Simulation summary

At the HSE06 fit to orders level, crednerite CuMnO2 (transition: Néel) shows a MFA antiferromagnetic ordering temperature T_N by total-energy mapping with the HSE06 hybrid functional of 149 K, a θ_CW (HSE06, fit to magnetic configurations) of -164 K, a width of the magnon spectrum from mapping HSE06 energies of magnetic orders onto a spin model of 19 meV and a magnon velocity from HSE06 energy mapping of 8.2 km s⁻¹.
At the HSE06 fit to orders level, O3-type sodium ferrite (transition: Néel) shows a MFA antiferromagnetic ordering temperature T_N by total-energy mapping with the HSE06 hybrid functional of 135 K, a θ_CW (HSE06, fit to magnetic configurations) of 131 K, a width of the magnon spectrum from mapping HSE06 energies of magnetic orders onto a spin model of 22 meV and a magnon velocity from HSE06 energy mapping of 0.4 km s⁻¹.
According to HSE06 fit to orders, NdCu3Fe4O12 (Im-3) (transition: Néel) has a MFA antiferromagnetic ordering temperature T_N by total-energy mapping with the HSE06 hybrid functional of 658 K, a θ_CW (HSE06, fit to magnetic configurations) of -724 K, a width of the magnon spectrum from mapping HSE06 energies of magnetic orders onto a spin model of 68 meV and a magnon velocity from HSE06 energy mapping of 21.6 km s⁻¹.
At the HSE06 fit to orders level, Ge2V2O7 (C2/c) (transition: Néel) shows a MFA antiferromagnetic ordering temperature T_N by total-energy mapping with the HSE06 hybrid functional of 59 K, a θ_CW (HSE06, fit to magnetic configurations) of -53 K, a width of the magnon spectrum from mapping HSE06 energies of magnetic orders onto a spin model of 16 meV and a magnon velocity from HSE06 energy mapping of 5.8 km s⁻¹.